Simulation summary

Compound; Symmetry; Case; Method; Result
orthorhombic AgCu; #65; (001)-oriented surface, thickness t = 9.6 Å; DFT-r2SCAN; "mean nearest-neighbour (NN) spacing 2.548 Å; slab thickness between the outermost nuclei 8.459 Å; shortest interatomic contact 2.372 Å"
orthorhombic TaRh; #51; (001)-oriented surface, thickness t = 14.3 Å; DFT-PBEsol; "mean nearest-neighbour (NN) spacing 2.692 Å; slab thickness between the outermost nuclei 13.35 Å; shortest interatomic contact 2.633 Å"
Ti3W2Zn; -; (110) film, about 9 Å thick, with Hf for the outermost Ti; DFT-PBEsol; "mean nearest-neighbour (NN) spacing 2.661 Å; out-of-plane distance between the outermost atoms 7.099 Å; nearest-neighbour distance from a substitution site to the rest of the slab 2.718 Å"
rhombohedral ordered InTe0.5S0.5; #160; 2D form, 2L; HSE06+D3; "mean nearest-neighbour (NN) spacing 2.684 Å; out-of-plane distance between the outermost atoms 13.94 Å; mean interlayer distance 8.658 Å"
hexagonal Nb4InC2Bi; #187; (11-20)-oriented surface, thickness t = 4.9 Å; DFT-r2SCAN; "mean nearest-neighbour (NN) spacing 2.322 Å; slab thickness between the outermost nuclei 4.354 Å; shortest interatomic contact 2.063 Å"
hexagonal ScZnIn; #186; (11-20)-oriented surface, thickness t = 6.7 Å; DFT-r2SCAN; "mean nearest-neighbour (NN) spacing 2.812 Å; slab thickness between the outermost nuclei 4.986 Å; shortest interatomic contact 2.655 Å"
hexagonal LiCo6Ge6; #191; (10-11)-oriented surface, thickness t = 11.2 Å; DFT-PBEsol; "mean nearest-neighbour (NN) spacing 2.371 Å; slab thickness between the outermost nuclei 10.15 Å; shortest interatomic contact 2.265 Å"
tetragonal PdAuAgIn; #119; (100)-oriented surface, thickness t = 6.2 Å; DFT-r2SCAN; "mean nearest-neighbour (NN) spacing 2.798 Å; slab thickness between the outermost nuclei 4.514 Å; shortest interatomic contact 2.734 Å"
MnFe3PtNi3; P4mm; (110) surface, 9.2 Å film; DFT-r2SCAN; "mean nearest-neighbour (NN) spacing 2.461 Å; slab thickness between the outermost nuclei 8.107 Å; shortest interatomic contact 2.393 Å"
hexagonal BaPd2Ge; #194; (11-20)-oriented surface, thickness t = 10.9 Å; DFT-r2SCAN; "mean nearest-neighbour (NN) spacing 2.717 Å; slab thickness between the outermost nuclei 9.249 Å; shortest interatomic contact 2.504 Å"
tetragonal Pt4AgCu5; #123; (101)-oriented surface, thickness t = 8.1 Å; DFT-r2SCAN; "mean nearest-neighbour (NN) spacing 2.551 Å; slab thickness between the outermost nuclei 7.426 Å; shortest interatomic contact 2.448 Å"
tetragonal FePd2Cu; #139; (100)-oriented surface, thickness t = 9.7 Å; DFT-PBEsol; "mean nearest-neighbour (NN) spacing 2.573 Å; slab thickness between the outermost nuclei 7.769 Å; shortest interatomic contact 2.533 Å"